First-principles data

Crystal & System & Functional & Remark & Result \\
\hline
low-density non-crystalline InGaZnO$_{4}$ (mass density 5.24 g/cm³) & Zn atom (bonded to 4 O at 1.96 to 2.05 Å), pristine structure from quench run 8 & r²SCAN & such values missed their lab check; a learned potential made the glass; the sign means little, as η is near 1 & electric quadrupole interaction constant C_Q(⁶⁷Zn) -13.1 MHz; EFG asymmetry parameter η 1 \\
SiO$_{2}$ (amorphous, dried, strained and exposed Si, free OH: 1.4/nm²) & Cl atom (bonded to Si of the surface) of reacted Si2Cl6 (split into Cl5Si2 (on O) and Cl (on Si)), areal coverage of 0.69 per square nanometer & r²SCAN+rVV10 & one small patch, and a learned potential made the glass; the surface is metastable, as it has a lower form; other products may be lower & r(Cl_ads–Si_surf) 2.03 Å; height z (z = 0 at the top heavy atom of the adsorbate-free surface) 0.3 Å \\